Task: estimate the HSE result for Zn3CdHg2S6 (P1).
Answer: mean distance from Zn to its 4 nearest neighbours 2.360 Å

Q: What does r²SCAN give for YMoN3 (C2/c)?
A: The shortest distance between two atoms is 1.758 Å.

Q: What does GGA-PBEsol give for SrAu3Sn2 (C2/m)?
A: The bulk modulus is 75 GPa.

Q: What does GGA-PBEsol give for a neutral S-on-Cu antisite in Cu2STe (I-42d) (32-atom cell, from the pure elements)?
A: The formation energy is 0.88 eV.

Q: What does LDA give for Sb_Te in GaAlTeS (P3m1) (sublattice concentration 1/9) (remark: doubtful: it includes the strain energy of another functional's geometry)?
A: The substitution energy is 1.16 eV.

Q: What does r²SCAN give for Hf substituting for Zr in ZrAuIn (P63mc) (1 in 12)?
A: The substitution energy is 0.38 eV.

Q: What does LDA give for a (010) film of LuYO4 (roughly 7 angstroms thick, using the ordered phase's crystallographic axes)?
A: The ionization energy is 4.55 eV.

Q: What does SevenNet-l3i5+D3(BJ) (machine-learned potential) give for Ca2MgO3 (Immm)?
A: The volume is 12.3 Å³/atom.

Q: What does GGA-PBEsol give for the (001) surface of MgRh2Si (Cmcm) (7.0 Å film)?
A: The surface energy is 2.16 J/m2.

Q: What does r2SCAN+D3(BJ)+SOC give for Ge_Al (next to 4 P) in Ga3Al2P3Sb2 (R3m) (Ge doping level: 25%)?
A: The density of states within about 0.4 eV of the Fermi level is 0.081 states/eV per atom.

Q: What does r²SCAN give for Li_Cu in Ni2CuBi4 (P21/m) (sublattice concentration 1/4) (remark: doubtful: the cells may differ in a second way, such as a distortion that only some of them made, so their differences needn't come from the stated change)?
A: The density of states within about 0.4 eV of the Fermi level is 0.369 states/eV per atom.

Task: estimate the r²SCAN result for the (0001) surface of PtNi2Ge4 (R-3m) (16.9 Å film).
Answer: work function 4.22 eV